Computed values

Within r²SCAN+rVV10, a surface Ti atom (bonded to 8 Si, and to N of the adsorbate; 0.1 Å above the adsorbate-free surface's top heavy atom) beside intact adsorbed W(NtBu)2(NMe2)2 on pristine (001) facet of C54-type TiSi2 (adsorption density 0.64 nm⁻²) (remark: the thin slab distorts; the surface is metastable, as it has a lower form; partly dissociated, with a bond stretched by over 18%; a bond of the surface opens) is found to have a smallest bond length d(Ti–Si) of 2.59 Å, a Ti-Si bond length (max) of 3.05 Å and a Ti–N bond length to the adsorbate of 2.08 Å.